Calculated properties

| Crystal | Symmetry | System | Method | Remark | Work function [eV] |
|---|---|---|---|---|---|
| D022 VPt3 | I4/mmm | (100) surface, 5.8 Å film | LDA | - | 5.32 |
| rhombohedral Mg₄IrCu₂ | R3̄m | (0001)-oriented surface, thickness t = 7.0 Å | LDA | - | 3.46 |
| Ta2NbMo8 | C2/m | (100) surface, 7.8 Å film | r²SCAN+SOC | - | 4.10 |
| tetragonal VNi₂Ga | I4/mmm | (1 0 0)-oriented surface, thickness t = 3.9 Å | r2SCAN | - | 4.80 |
| tetragonal Ba₂Zn | I4/mcm | (1 0 1)-oriented surface, thickness t = 13.7 Å | HSE06 | - | 2.42 |
| orthorhombic TiTaB₃ | Cmcm | (0 0 1)-oriented surface, thickness t = 10.7 Å | SCAN+rVV10 | - | 4.44 |
| trigonal BaInGe | P3m1 | (112̄0)-oriented surface, thickness t = 9.1 Å | HSE06 | - | 3.56 |
| tetragonal TaRuAu | I4mm | (1 1 0)-oriented surface, thickness t = 11.7 Å | LDA | - | 5.10 |
| cubic LaPt | Fm3̄m | (1 1 0)-oriented surface, thickness t = 8.4 Å | PBEsol | - | 3.39 |
| cubic Mn₂FeGe | F4̄3m | (1 1 0)-oriented surface, thickness t = 6.0 Å | PBEsol | doubtful | 4.72 |
| tetragonal HfCuGe₂ | P4/nmm | (1 0 0)-oriented surface, thickness t = 7.5 Å | vdW-DF-cx | - | 4.31 |
| rhombohedral Zr₃TaS₈ | R3̄m | 2D form, thickness 1 layer | HSE12 | - | 5.19 |
| Nb4B2SnGe | P-6m2 | (11-20) surface, 8.2 Å film | r²SCAN+SOC | - | 3.95 |
| hexagonal BaRh₂Sn | P6₃/mmc | (101̄0)-oriented surface, thickness t = 7.9 Å | r2SCAN | - | 3.05 |
| tetragonal LaCoBN | P4/nmm | (1 0 0)-oriented surface, thickness t = 16.6 Å | TASK | - | 2.34 |
| orthorhombic ScPtIn₂ | Cmcm | (0 0 1)-oriented surface, thickness t = 7.6 Å | PBEsol | - | 3.97 |
| orthorhombic Ti₃Pt₂PdZn₂Al | Amm2 | (0 1 0)-oriented surface, thickness t = 19.3 Å | r²SCAN+SOC | - | 4.50 |
| orthorhombic ScZnSn | Pnma | (0 1 0)-oriented surface, thickness t = 8.6 Å | HSE06 | - | 4.26 |
| rhombohedral Ni₂Cu₂Al₃ | R3m | (112̄0)-oriented surface, thickness t = 5.4 Å | HSE06 | - | 4.29 |
| MgYAuAg | - | (110) film, about 7 Å thick | HSE06 | - | 3.38 |
| Sc6BiSe3 | P21/m | (010) surface, 7.7 Å film | r2SCAN | - | 3.41 |
| Mg5In2Sn2 | C2/m | (001) surface, 6.2 Å film | SOGGA | - | 3.82 |
| monoclinic MgCdTe₂ | C2/m | (0 1 0)-oriented surface, thickness t = 10.5 Å | LDA | doubtful | 4.71 |
| tetragonal YRe₄Si₂ | P4₂/mnm | (0 0 1)-oriented surface, thickness t = 10.3 Å | r2SCAN | - | 4.58 |
| Mg3Pt7 | - | (100) film, about 14 Å thick ({110} on the underlying cubic axes), with Cd for the outermost Mg | r2SCAN | - | 4.58 |
| Ni4Zn | R-3m | (10-11) surface, 8.6 Å film | HISS | doubtful: the cells may be in different spin or electronic states, so their differences needn't come from the stated change | 4.25 |
| monoclinic Sc₂Zr₃C₄ | C2/m | (1 1 0)-oriented surface, thickness t = 12.5 Å | vdW-DF3-opt2 | - | 3.72 |
| tetragonal NbW₃Mo₂ | P4/mmm | (1 0 1)-oriented surface, thickness t = 12.0 Å | SG4 | - | 3.94 |
| TaNb2W2Mo | - | (100) film, about 10 Å thick (on the ordered crystal's own axes), with Ti for the outermost Mo | r2SCAN | - | 3.82 |
| Nb5In2 | C2/m | (100) surface, 9.9 Å film | HISS | - | 3.70 |
| Mn₂Bi₃ | - | (0001) surface slab, with a thickness of about 9 Å | r2SCAN | - | 3.96 |
| tetragonal CoPtNi₃ | I4mm | (1 1 0)-oriented surface, thickness t = 3.6 Å | HISS | doubtful | 4.85 |